Calculated properties

At the r2SCAN+rVV10 level, Hf grown pseudomorphically on W(100) (1 ML thick) (remark: the slab's magnetism may be an artefact) shows a work function of 4.15 eV, a shortest distance from the first layer to substrate W of 2.80 Å, a Bader charge per atom of the first layer of 0.83 e, a magnitude of the top layer's Hirshfeld spin moment per atom of 0.01 μB and a top layer's d-band centre relative to the Fermi level of 1.50 eV.